Task: estimate the PBE result for bcc niobium metal (biaxially strained by -0.75% in the (001) plane).
Answer: resistivity–mean free path product in the basal plane 3.811 10⁻¹⁶ Ω m² and ρ × λ parallel to the c axis 3.857 10⁻¹⁶ Ω m²

Task: estimate the PBEsol result for B2 MgAu (space group Pm-3m) (-1.6% axial strain in the [001] direction).
Answer: resistivity–mean free path product in the basal plane 8.702 10⁻¹⁶ Ω m², ρ × λ parallel to the c axis 8.671 10⁻¹⁶ Ω m², strain energy -0.609 meV/atom and σ<sub>uniaxial</sub> (tensile > 0) 0.077 GPa

Task: estimate the r2SCAN result for RhAgCu<sub>2</sub> (space group P4/mmm) (constrained to the NiAgCu<sub>2</sub> lattice).
Answer: resistivity–mean free path product in the basal plane 7.419 10⁻¹⁶ Ω m² and ρ × λ parallel to the c axis 9.102 10⁻¹⁶ Ω m²

Q: What does r2SCAN give for MoRuRhAl (space group P4mm) (constrained to the NbRuRhAl lattice)?
A: The resistivity–mean free path product in the basal plane is 7.985 10⁻¹⁶ Ω m² and the ρ × λ parallel to the c axis is 12.66 10⁻¹⁶ Ω m².

Task: estimate the PBEsol result for alpha-Ti (space group P63/mmc) (-1.6% biaxial strain in the (0001) plane).
Answer: resistivity–mean free path product in the basal plane 13.02 10⁻¹⁶ Ω m², ρ × λ parallel to the c axis 9.481 10⁻¹⁶ Ω m², strain energy 5.642 meV/atom and avg. in-plane stress (+ = tension) -3.321 GPa

Q: What does PBEsol give for hexagonal close-packed sodium?
A: The resistivity–mean free path product in the basal plane is 13.89 10⁻¹⁶ Ω m², the ρ × λ parallel to the c axis is 13.92 10⁻¹⁶ Ω m² and the total energy with respect to the body-centered cubic phase is -0.73 meV/atom.

Task: estimate the LDA result for body-centered cubic tungsten (biaxially strained by -1% in the (001) plane).
Answer: resistivity–mean free path product in the basal plane 7.342 10⁻¹⁶ Ω m² and ρ × λ parallel to the c axis 7.532 10⁻¹⁶ Ω m²

Task: estimate the PBE result for AlB2-type NbB2 (space group P6/mmm).
Answer: resistivity–mean free path product in the basal plane 6.201 10⁻¹⁶ Ω m² and ρ × λ parallel to the c axis 6.028 10⁻¹⁶ Ω m²

Q: What does r2SCAN give for fcc aluminum (biaxially strained by +1.5% in the (001) plane)?
A: The resistivity–mean free path product in the basal plane is 5.226 10⁻¹⁶ Ω m² and the ρ × λ parallel to the c axis is 5.525 10⁻¹⁶ Ω m².

Task: estimate the PBEsol result for hexagonal close-packed zinc.
Answer: resistivity–mean free path product in the basal plane 11.41 10⁻¹⁶ Ω m² and ρ × λ parallel to the c axis 7.029 10⁻¹⁶ Ω m²

Q: What does r2SCAN give for ZrWC2 (space group P-6m2)?
A: The resistivity–mean free path product in the basal plane is 37.88 10⁻¹⁶ Ω m², the ρ × λ parallel to the c axis is 16.74 10⁻¹⁶ Ω m², the Poisson's ratio (Voigt–Reuss–Hill average) is 0.281, the longitudinal sound speed in the polycrystalline material is 6.838 km/s, the v<sub>t</sub> (polycrystal) is 3.776 km/s and the Debye temperature derived from elastic moduli is 556.7 K.

Task: estimate the PBEsol result for TiRuCN (space group P3m1) (on the lattice of TiHfCN).
Answer: resistivity–mean free path product in the basal plane 9.491 10⁻¹⁶ Ω m² and ρ × λ parallel to the c axis 10.59 10⁻¹⁶ Ω m²

Task: estimate the PBEsol result for WTaAl<sub>2</sub> (space group P4/mmm).
Answer: resistivity–mean free path product in the basal plane 7.838 10⁻¹⁶ Ω m² and ρ × λ parallel to the c axis 9.175 10⁻¹⁶ Ω m²

Task: estimate the PBEsol result for Hf<sub>2</sub>CuAl (space group P4/mmm) (constrained to the Ti<sub>2</sub>CuAl lattice).
Answer: resistivity–mean free path product in the basal plane 9.791 10⁻¹⁶ Ω m², Poisson's ratio (Voigt–Reuss–Hill average) 0.311, longitudinal sound speed in the polycrystalline material 5.218 km/s, v<sub>t</sub> (polycrystal) 2.735 km/s and Debye temperature derived from elastic moduli 371.6 K

Task: estimate the PBE+SOC result for Rb (space group Im-3m) (-1.6% biaxial strain in the (001) plane).
Answer: resistivity–mean free path product in the basal plane 22.15 10⁻¹⁶ Ω m², ρ × λ parallel to the c axis 22.18 10⁻¹⁶ Ω m² and avg. in-plane stress (+ = tension) -0.098 GPa

Task: estimate the r2SCAN result for TaMoW<sub>2</sub> (space group P4/mmm).
Answer: resistivity–mean free path product in the basal plane 10.74 10⁻¹⁶ Ω m², ρ × λ parallel to the c axis 10.13 10⁻¹⁶ Ω m², Poisson's ratio (Voigt–Reuss–Hill average) 0.306, longitudinal sound speed in the polycrystalline material 5.198 km/s, v<sub>t</sub> (polycrystal) 2.750 km/s and Debye temperature derived from elastic moduli 361.2 K